With r²SCAN, we obtain for Ti at the Σ9 (221)[1-10] symmetric tilt grain boundary in fcc Rh (substituting for Rh 1.7 Å from the boundary plane, one solute atom per 0.87 nm²) (remark: this method missed its lab check) an E_seg relative to a substitutional site in bulk Rh (negative if bound) of 0.16 eV.